[rev-vdW-DF2//r²SCAN+rVV10] otherwise clean 2×1-reconstructed Si0.5Ge0.5(001), reaction H* + H* → H2(g) (recombinative desorption) at neighbouring atoms of two dimers in one row (Si-H and Si-H), lateral cell area of 2.46 nm² (remark: r2SCAN+rVV10 missed its lab check on barriers; one random arrangement of the alloy): E_act = 1.78 eV, reverse barrier height with respect to the products in their adsorbed state = 0.28 eV
[r²SCAN+rVV10 on rescaled r²SCAN geometries] Ni3Si [Pm-3m], interstitial C, most stable site, C next to 6 Ni, C taken from diamond (remark: not checked against measurements): E_sol (no ZPE) = 1.59 eV
[GGA-PBEsol] Co [P6_3/mmc], cleavage through a sheet of In on Co sites in the (0001) plane, 4.78 In atoms/nm² (1 per 4 primitive surface cells), charge-neutral supercell, cleaved between atomic layers 1.98 Å apart (remark: not checked against measurements): relaxed work of separation W_sep (both surfaces combined) = 3.32 J/m²
[rev-vdW-DF2] reaction Mo(CH3C(CH2)(CH3)N)((CH3)3CN)(N(CH3)2)2* → Mo((CH3)3CN)(N(CH3)2)2* + CH3C(CH2)(CH3)N* on Si-terminated tetragonal MoSi2(112) (remark: this method puts whole depositions too far uphill; the surface itself rearranges): ΔE_rxn (species adsorbed separately) = -1.78 eV